First-principles data

We ran r²SCAN+rVV10 on a free-standing (111) film of 5 cation layers cut from monoclinic (P21/c) ZrO2 (with 4 × (O replaced by NH) on each face per 49 Å² cell) (remark: not checked against measurements) and found that its layer-averaged cation Bader charge (cation layer 1 from the surface, mean of top and bottom) is 2.55 e, its layer-averaged cation Bader charge (cation layer 2 from the surface, mean of top and bottom) is 2.66 e and its layer-averaged cation Bader charge (cation layer 3 from the surface, mean of top and bottom) is 2.67 e.

We ran r²SCAN+rVV10 on a slab model of the orthorhombic Pca21 Hf0.5Zr0.5O2 (010) surface (free-standing, 6 cation layers) (polar axis c, Hf and Zr in alternate planes, with 1 × (3 O replaced by 2 N) on each face per 27 Å² cell) (remark: not checked against measurements) and found that its cation Bader charge averaged over cation layer 1 (layer 1 at the face with the higher vacuum level) is 2.45 e, its cation Bader charge averaged over cation layer 2 (layer 1 at the face with the higher vacuum level) is 2.57 e, its cation Bader charge averaged over cation layer 3 (layer 1 at the face with the higher vacuum level) is 2.67 e, its cation Bader charge averaged over cation layer 4 (layer 1 at the face with the higher vacuum level) is 2.67 e, its cation Bader charge averaged over cation layer 5 (layer 1 at the face with the higher vacuum level) is 2.58 e and its cation Bader charge averaged over cation layer 6 (layer 1 at the face with the higher vacuum level) is 2.38 e.